Simulation summary

clean GaAs (111)B substrate with the (2×2) surface structure, neutral S atom on As's site, 1.66 nm² cell by r²SCAN+rVV10 (remark: this method missed its lab check; includes a rearrangement of the surface; its electronic state is in doubt) -> segregation energy from the fifth atomic layer to the third atomic layer (negative if favourable) -0.20 eV